crystal & case & method & remark & Tr(ε_static)/3 & total (electronic + ionic) dielectric constant along a & static ε_r along b & static dielectric constant along c \\
\hline
SrZrO3 perovskite (1 Sc replacing Zr, 1 H interstitial, 8-f.u. cell) & lowest arrangement found, stress-free, space group P1, pseudocubic axes a ≤ b ≤ c, single domain at 0 K and fixed strain & LDA & the same calculation in r2SCAN+rVV10 missed its lab check; the cell is polar, so this may be a frozen ferroelectric's response & 30.4 & 27.5 & 29.7 & 33.9 \\